Computed values

At the r2SCAN+rVV10 level, the NbTeI (11-22) surface in #157 shows a specific surface energy of 0.29 J/m².
At the r2SCAN level, the MgBeSiO<sub>4</sub> (010) surface in #62 shows a specific surface energy of 1.63 J/m².
At the r2SCAN level, the BaRu<sub>2</sub>Si<sub>2</sub> (110) surface in #70 shows a specific surface energy of 1.37 J/m².
At the r2SCAN level, the V<sub>2</sub>MoN<sub>3</sub> (10-11) surface in #187 shows a specific surface energy of 2.73 J/m².
At the r2SCAN level, the (111) surface of Mn2BeB in Amm2 shows a specific surface energy of 2.32 J/m².
According to r2SCAN, the (107) surface of Fe8Co3Pt in I4/mmm has a specific surface energy of 2.65 J/m².
According to r2SCAN, the (130) surface of LaSiAsP2 in Pna21 has a specific surface energy of 0.76 J/m².
At the r2SCAN level, the TiAl<sub>9</sub> (041) surface in #65 shows a specific surface energy of 1.24 J/m².
At the r2SCAN level, the Ba<sub>4</sub>MgSb<sub>3</sub>O<sub>12</sub> (321) surface in #229 shows a specific surface energy of 0.84 J/m².
At the r2SCAN level, the Be<sub>2</sub>Si<sub>2</sub>As<sub>3</sub>P (001) surface in #5 shows a specific surface energy of 1.09 J/m².
According to r2SCAN, the NiMoN<sub>2</sub> (10-14) surface in #194 has a specific surface energy of 2.36 J/m².
At the r2SCAN level, the Ag<sub>2</sub>AuGe<sub>2</sub>Si<sub>3</sub>P<sub>6</sub> (100) surface in #8 (remark: perhaps lowered by a distortion) shows a specific surface energy of 1.01 J/m².